First-principles data

At the optB88-vdW level, the C(i)^{×} defect in InZr4Te8 (No. 166) (26-atom cell, from the pure elements) (remark: doubtful: it includes the strain energy of another functional's geometry) shows a defect formation energy of 1.50 eV. According to HSE, a neutral H interstitial in TaNbMoAl9 (Fmm2) (36-atom cell, from the pure elements) (remark: doubtful: it includes the strain energy of another functional's geometry) has a defect formation energy of 1.17 eV. According to GGA-PBEsol, the V(Rh)^{×} defect in Zn2NiRh (No. 225) (32-atom cell, from the pure elements) has a defect formation energy of 0.97 eV. According to GGA-PBEsol, a neutral Mg-on-Ag antisite (site 5 of 5) in Ba2MgAg7 (P-4m2) (30-atom cell, from the pure elements) has a defect formation energy of 0.29 eV. According to HSE, the O(i)^{×} defect in GeO2 (No. 33) (24-atom cell, O-rich) (remark: doubtful: it includes the strain energy of another functional's geometry) has a defect formation energy of 2.07 eV. According to GGA-PBEsol, a neutral Ge interstitial in Ba2CuGa3Ge4 (P-4m2) (30-atom cell, from the pure elements) has a defect formation energy of 1.64 eV. At the GGA-PBEsol level, the V(Ir)^{×} defect in IrNb8 (No. 69) (36-atom cell, Nb-rich) shows a defect formation energy of 3.25 eV. According to r²SCAN, the Sc(i)^{×} defect in Sc2C (No. 166) (36-atom cell, Sc-rich) has a defect formation energy of 3.68 eV.